Computed values

## N on Si's site near the interface of nitrided SiO2 on Si(001), 2.6 Å into the Si from interface 1
HISS results
remark: one site in one model; includes a wider rearrangement of the stack; the same calculation in HSE06 missed its lab check
ε(0/-1) − E_VBM, Si: 0.85 eV

## V_O + H near the HfO2/Si(001) interface, 6.5 Å into the amorphous HfO2 from interface 1, the upper (001) face of Si against HfO2
DFT (r2SCAN) results
remark: one site in one model; one charge is only metastable; the passivant doesn't stay bonded at the defect; its depth differs with its charge; the same calculation in HSE06 missed its lab check
ε(+2/+1) − E_VBM, Si: -1.27 eV